formula & case & theory & remark & energy change on moving the solute from a substitutional site in bulk Ir to its most stable site on either fracture surface [eV] \\
\hline
Mo at the Σ5 (001) twist grain boundary in fcc Ir & one solute atom per 0.74 nm² & DFT-r2SCAN & not checked against measurements & -0.32 \\